DFT results

TiHfGe2(010) surface (Amm2), film 5.7 angstroms in thickness | PBEsol | mean density of states in a window of roughly ±0.2 eV centred on E_F 0.872 states/eV per atom
NbZr3C4(11-20) surface (R-3m), film 8.2 angstroms in thickness | LDA | mean density of states in a window of roughly ±0.2 eV centred on E_F 0.324 states/eV per atom
η-Sn4Au(001) surface (Ccce), film 13.1 angstroms in thickness | r²SCAN+rVV10 (remark: doubtful) | mean density of states in a window of roughly ±0.2 eV centred on E_F 0.477 states/eV per atom
Si3CGe2(11-20) surface (P3m1), film 5.5 angstroms in thickness | PBEsol | mean density of states in a window of roughly ±0.2 eV centred on E_F 0.402 states/eV per atom
NbTiCN(11-20) surface (P3m1), film 5.9 angstroms in thickness | PBEsol | mean density of states in a window of roughly ±0.2 eV centred on E_F 0.562 states/eV per atom
Hf2CN(010) surface (Pmmn), film 6.8 angstroms in thickness | LDA | mean density of states in a window of roughly ±0.2 eV centred on E_F 0.209 states/eV per atom
MoWGeSi3 (Amm2) | PBEsol (remark: doubtful) | mean density of states in a window of roughly ±0.2 eV centred on E_F 0.106 states/eV per atom
Zr2Hf2N3 (R3m) | PBE | mean density of states in a window of roughly ±0.2 eV centred on E_F 0.653 states/eV per atom
SnTaS2Se2 (P2/m) | LDA | mean density of states in a window of roughly ±0.2 eV centred on E_F 0.396 states/eV per atom
AuCuSn2 (P-3m1), (10-10) surface, 3.7 Å film | PBEsol (remark: doubtful) | mean density of states in a window of roughly ±0.2 eV centred on E_F 0.544 states/eV per atom
LaY (P-6m2), (11-20) surface, 8.9 Å film | vdW-DF-C09 | mean density of states in a window of roughly ±0.2 eV centred on E_F 1.693 states/eV per atom
NiPtRu2(010) surface (Cm), film 8.0 angstroms in thickness | PBEsol | mean density of states in a window of roughly ±0.2 eV centred on E_F 1.528 states/eV per atom
rutile VO2(100) surface, film 11.3 angstroms in thickness | PBEsol | mean density of states in a window of roughly ±0.2 eV centred on E_F 0.473 states/eV per atom | largest single-site spin moment (m_max) 1.262 μB
1T-NbS2 (P-3m1), sheet, 2 layers | optB88-vdW | mean density of states in a window of roughly ±0.2 eV centred on E_F 0.593 states/eV per atom
Al2NiNb(100) surface (I-4m2), film 5.7 angstroms in thickness | PBE | mean density of states in a window of roughly ±0.2 eV centred on E_F 0.753 states/eV per atom
CoAuIn4 (R-3m), (11-20) surface, 4.5 Å film | r2SCAN | mean density of states in a window of roughly ±0.2 eV centred on E_F 0.660 states/eV per atom
FeNi(10-10) surface (R-3m), film 5.0 angstroms in thickness | PBEsol | mean density of states in a window of roughly ±0.2 eV centred on E_F 1.080 states/eV per atom | spin polarisation near the Fermi level -67.14 % | largest single-site spin moment (m_max) 2.825 μB
Al4Co(10-11) surface (R-3m), film 9.8 angstroms in thickness | PW91 | mean density of states in a window of roughly ±0.2 eV centred on E_F 0.603 states/eV per atom | spin polarisation near the Fermi level -6.55 % | largest single-site spin moment (m_max) 0.799 μB
Hf2SSeTe2 (Cm), sheet, 2 layers | rev-vdW-DF2 (remark: doubtful) | mean density of states in a window of roughly ±0.2 eV centred on E_F 0.126 states/eV per atom
CoGa, (110) thin film, ~12 Å thick, outermost Ga replaced by Hf | LDA | mean density of states in a window of roughly ±0.2 eV centred on E_F 0.643 states/eV per atom | largest single-site spin moment (m_max) 0.000 μB
Au3CuIn2, (110) film, about 8 Å thick, with Ga for the outermost In | PBEsol | mean density of states in a window of roughly ±0.2 eV centred on E_F 0.362 states/eV per atom
Al2AgNi(11-20) surface (R3m), film 8.6 angstroms in thickness | r2SCAN (remark: doubtful) | mean density of states in a window of roughly ±0.2 eV centred on E_F 0.557 states/eV per atom
K, (110) thin film, ~11 Å thick, outermost K replaced by Pb | PBEsol | mean density of states in a window of roughly ±0.2 eV centred on E_F 1.349 states/eV per atom
Fe2MoB4(001) surface (Immm), film 6.3 angstroms in thickness | PBEsol | mean density of states in a window of roughly ±0.2 eV centred on E_F 0.569 states/eV per atom | spin polarisation near the Fermi level -32.32 % | largest single-site spin moment (m_max) 1.522 μB
MoWSi4(100) surface (C2/m), film 3.9 angstroms in thickness | LDA | mean density of states in a window of roughly ±0.2 eV centred on E_F 1.177 states/eV per atom
IrO2 (P42/mnm), (001) surface, 7.9 Å film | PBE | mean density of states in a window of roughly ±0.2 eV centred on E_F 0.869 states/eV per atom
Pt, (111) film, about 9 Å thick | PBE | mean density of states in a window of roughly ±0.2 eV centred on E_F 1.927 states/eV per atom
MnP-type NiGe(100) surface, film 7.9 angstroms in thickness | LDA | mean density of states in a window of roughly ±0.2 eV centred on E_F 0.557 states/eV per atom
TaTiSi4 (Amm2) | BLYP | mean density of states in a window of roughly ±0.2 eV centred on E_F 0.445 states/eV per atom
Cu2Co3 (Immm) | vdW-DF-cx | mean density of states in a window of roughly ±0.2 eV centred on E_F 1.063 states/eV per atom | spin polarisation near the Fermi level -68.87 % | largest single-site spin moment (m_max) 1.593 μB
SrIn2 (P63/mmc), (10-11) surface, 7.6 Å film | PBEsol | mean density of states in a window of roughly ±0.2 eV centred on E_F 0.808 states/eV per atom
TiCeS2 (R-3m) | PBEsol (remark: doubtful) | mean density of states in a window of roughly ±0.2 eV centred on E_F 1.439 states/eV per atom